Compound, Space group, System, Theory, Remark, Result
tetragonal ZnGa2O4, I41/amd, -, DFT-PBEsol, -, theoretical largest Eg near the Fermi energy 2.471 eV; theoretical HOMO-LUMO energy gap ΔEHL 2.471 eV
zinc-blende SiSn, -, "neutral vacancy on the Si sublattice (V_Si), 32-atom supercell, Sn-rich conditions", DFT-PBE, doubtful: it includes the strain energy of another functional's geometry, energy of formation 1.77 eV